First-principles data

In4P2AsSb (P-4m2) (+1.5% biaxial strain in the (001) plane) was studied in DFT-r2SCAN, where its lowest optical phonon at the zone centre (negative if imaginary) equals 43.73 cm⁻¹.